{"formula": "Ni₂O₆SbSc", "sg": "R3, no. 146", "xc": "G0W0 from HSE06", "G0W0/HSE06 lowest spin-allowed direct bandgap [eV]": 5.14, "spin splitting of the conduction band edge (HSE06+G0W0) [eV]": 0.00, "HSE06+G0W0 band gap [eV]": 5.12, "energy separation between spin-up and spin-down valence band maxima from one-shot GW on HSE06 [eV]": 0.00}
{"formula": "CrSCl", "sg": "Pmmn", "xc": "G0W0 from HSE06", "G0W0/HSE06 lowest spin-allowed direct bandgap [eV]": 2.74, "spin splitting of the conduction band edge (HSE06+G0W0) [eV]": 1.04, "HSE06+G0W0 band gap [eV]": 2.70, "energy separation between spin-up and spin-down valence band maxima from one-shot GW on HSE06 [eV]": 0.09}
{"formula": "BaCrF₆", "sg": "C2/m, no. 12", "xc": "G0W0 from HSE06", "G0W0/HSE06 lowest spin-allowed direct bandgap [eV]": 4.40, "spin splitting of the conduction band edge (HSE06+G0W0) [eV]": 1.30, "HSE06+G0W0 band gap [eV]": 4.40, "energy separation between spin-up and spin-down valence band maxima from one-shot GW on HSE06 [eV]": 1.41}
{"formula": "CoF₃Rb", "sg": "Pm3̄m, no. 221", "xc": "G0W0 from HSE06", "G0W0/HSE06 lowest spin-allowed direct bandgap [eV]": 7.87, "spin splitting of the conduction band edge (HSE06+G0W0) [eV]": 0.00, "HSE06+G0W0 band gap [eV]": 7.83, "energy separation between spin-up and spin-down valence band maxima from one-shot GW on HSE06 [eV]": 0.00}
{"formula": "SrCrF4", "sg": "I4/mcm", "xc": "G0W0 from HSE06", "G0W0/HSE06 lowest spin-allowed direct bandgap [eV]": 7.47, "spin splitting of the conduction band edge (HSE06+G0W0) [eV]": 0.75, "HSE06+G0W0 band gap [eV]": 6.71, "energy separation between spin-up and spin-down valence band maxima from one-shot GW on HSE06 [eV]": 4.35}